{"compound": "rock-salt BaTe", "space_group": "Fm3̄m", "method": "DFT-HSE06", "computed direct band gap [eV]": 2.684}
{"compound": "monoclinic HfPtS₄", "space_group": "P2/m", "system": "nanosheet, 2L", "method": "DFT-HSE06", "remark": "doubtful: the cells may differ in a second way, such as a distortion that only some of them made, so their differences needn't come from the stated change", "computed direct band gap [eV]": 2.057}